amorphous SiO2 with 4.1 OH per nm², band of the Si-O stretch of O bonded to Hf and Si (mixed with the antisymmetric Hf-O stretch of O bonded to Hf and Si; the lower in wavenumber of 2 such; one mode per cell) at the reacting site after the step (O)2HfCl2* + H2O → (O)2HfCl(OH)* + HCl (earlier: HfCl4 binds at O-H and loses Cl as HCl, then the grafted group loses Cl as HCl to another O-H), 1.5 nm² cell
functional: rev-vdW-DF2
remark: not checked against measurements; one small patch, and a learned potential made the glass; the product may have lower forms
IR band intensity per simulation cell (electric field along the surface normal): 64 km/mol

uncovered (111) face of iridium, band of the rock of NH2 bonded to two Ir (2 modes per cell) at the reacting site after the step N2H4 → NH2* + NH2* (N2H4 dissociates at its N-N bond), slab model with a cell area of 1.0 nm²
functional: r2SCAN+rVV10
remark: not checked against measurements; the product may have lower forms
IR band intensity per simulation cell (electric field along the surface normal): 0.0 km/mol

clean rutile SnO2(110), band of the skeletal bend at Sn bonded to six O (mixed with the Hf-O stretch of O bonded to Hf and three Sn; skeletal bend at Hf bonded to three Cl and three O; one mode per cell) at the reacting site after the step HfCl4 → HfCl3* + Cl*, slab model with a cell area of 1.3 nm²
functional: DFT-PBEsol
remark: not checked against measurements; the product may have lower forms; less sure, as it couples to atoms that were held
IR band intensity per simulation cell (electric field along the surface normal): 4.9 km/mol

a-InGaZnO4 terminated by OH at an areal density of 6.9 nm⁻², band of the O-H stretch of hydrogen-bonded OH bonded to two Zn (the higher in wavenumber of 2 such; one mode per cell) at the reacting site after the step O-MoO2Cl* + H2O → O-MoO2(OH)* + HCl (earlier: MoO2Cl2 binds at O-H and loses Cl as HCl), slab model with a cell area of 1.2 nm²
functional: DFT-PBEsol
remark: not checked against measurements; one small patch, and a learned potential made the glass; the product may have lower forms; rough, from few k-points
IR intensity per cell summed over both in-plane directions: 340 km/mol